Computed values

Calculations on RbRhS2 [P-3m1] with r2SCAN meta-GGA yield a lowest optical-branch frequency at the BZ center (negative for an imaginary mode) of 75.81 cm⁻¹, a direction-averaged optical dielectric constant of 8.499 and a mean long-wavelength refractive index of 2.915.